When CrZrTaC3 in Imm2 is calculated with r²SCAN, the density of states within about 0.4 eV of the Fermi level is 0.280 states/eV per atom, the spin polarisation near the Fermi level is 36.49 % and the largest spin moment on one atom is 2.477 μB.